## Ag2SnSiTe4 (P1), +4.5% uniaxial strain along [010]
HSE06 hybrid DFT results
computed minimum vertical band gap: 0.674 eV

## trigonal MgLaNi₂In₂ (P3̄m1)
MACE-MPA-0 (machine-learned potential) results
bulk modulus B: 64 GPa

## Y3Cu2In3 (P-62m)
HSE06 hybrid DFT results
atomic volume: 23.2 Å³/atom

## rhombohedral BiAlO₃, biaxial ε_∥ = +1%, (112̄0) plane
PET-MAD-S 1.6 (machine-learned potential) results
atomic volume: 11.2 Å³/atom

## cubic ordered Hf₀.₅Zr₀.₅Fe₂ (F4̄3m), uniaxial strain ε = +2% along [001]
HSE06 hybrid DFT results
average DOS within approximately ±0.2 eV of the Fermi level: 0.371 states/eV per atom
spin polarization near the Fermi level: 22.05 %
largest local magnetic moment (spin contribution): 2.773 μB

## hexagonal Ru₂Ge (P6₃/mmc)
r2SCAN meta-GGA results
remark: doubtful
atomic volume: 14.0 Å³/atom

## monoclinic Hg₂Tl₄SeO (P2/m)
DFT (PBEsol) results
polycrystalline shear modulus in the Voigt-Reuss-Hill approximation: 6.63 GPa
modulus of elasticity (Hill average): 18.00 GPa
ν_H: 0.357
polycrystalline P-wave velocity: 1.723 km s⁻¹
transverse elastic wave velocity in the polycrystal: 0.813 km s⁻¹
θ_D from the mean sound velocity: 90.61 K

## Li5AgS4 (C2/m)
TM results
median ħω of optical transitions: 1.875 eV

## hexagonal scandium disilicide (P6/mmm)
sX-LDA results
computed band gap: 0.00 eV

## InMoN2 (R-3m)
DFT-LDA results
average DOS within approximately ±0.2 eV of the Fermi level: 0.594 states/eV per atom
mean Fermi velocity ⟨v_F⟩: 3.783 10⁵ m/s

## MgMnCoPt (F-43m)
DFT (PBEsol) results
magnetic moment: 1.04 Bohr magnetons per atom

## rhombohedral ZrNb₃Se₈ (R3̄m)
PBEsol+DMFT results
largest paramagnetic-state d-shell local moment at long times: 0.175 μB
largest instantaneous d-shell moment m_inst: 1.706 μB
quasiparticle mass renormalisation: 1.116

## cubic MgAu₂Ga (Fm3̄m), biaxial ε_∥ = +2.4%, (001) plane
DFT (PBEsol) results
average DOS within approximately ±0.2 eV of the Fermi level: 0.285 states/eV per atom

## rhombohedral KGaC₂O₆ (R3̄)
DFT (PBEsol) results
atomic volume: 11.9 Å³/atom

## triclinic PF₄ (P1)
rev-vdW-DF2 results
atomic volume: 15.0 Å³/atom

## monoclinic ordered SnZn₂S₀.₅Se₂.₅ (Cm)
PET-MAD-S 1.6 (machine-learned potential) results
ΔH_f: -0.66 eV/atom